tetragonal Pb$_3$GeO$_8$ (space group P$\bar{4}$m2)
functional: r2SCAN
mass density: 7.796 g/cm^3
average nearest-neighbor distance: 2.039 Å
lattice constant a: 4.078 Å
c: 10.53 Å
average distance from the Pb site to its 6 nearest neighbors: 2.154 Å